{"compound": "SrBi2B4O10", "space_group": "P-1, triclinic", "system": "(010) facet, a half-occupied layer of O termination above B, from the bulk band edges", "method": "HSE06 hybrid DFT", "EA [eV]": 1.75}
{"compound": "Fe2(SeO3)3", "space_group": "P63/m", "system": "(10-10) surface, ending in O over Se and 2 O, from the bulk band edges", "method": "HSE06 hybrid DFT", "EA [eV]": 4.76}